Calculated properties

r²SCAN molecular dynamics predicts that the recoil ejection of Cl from the surface of Si0.5Ge0.5(100)-(2×1), with one H on each dimer atom, then modified (H replaced by Cl: 1.6 per nm²) (kick along the outward normal to the Cl atom, which has 1 Cl-Si bond to the surface and is outermost, 1.22 nm² cell at 0 K) (remark: not checked against measurements) has an outward kinetic energy left to the Cl once it has escaped (estimated after a recoil of 4.993 eV) of 0.15 eV and an outward kinetic energy left to the Cl once it has escaped (estimated after a recoil of 6.125 eV) of 1.49 eV.